formula; space group; theory; remark; alloy formation enthalpy from the C2/m parent compounds Na2Li2ZrO4 and Ag2Li2ZrO4 [meV per atom]
NaAgLi2ZrO4; Cm; r²SCAN+D3(BJ)-ATM; doubtful: it includes the strain energy of another functional's geometry; 2.418